Computed values

* hydroxylated α-cristobalite SiO$_2$(101) (4.9 single silanols/nm²), tricarbonyl(trimethylenemethane)ruthenium adsorbed, surface cell area 1.63 nm²: transition-state theory on rev-vdW-DF2//r²SCAN+rVV10 (remark: not checked against measurements) Arrhenius activation energy of molecular desorption (250 °C) 0.38 eV, log10 of the rate constant of molecular desorption in s⁻¹ (150 °C) 12.1, log10 of the rate constant of molecular desorption in s⁻¹ (250 °C) 13.0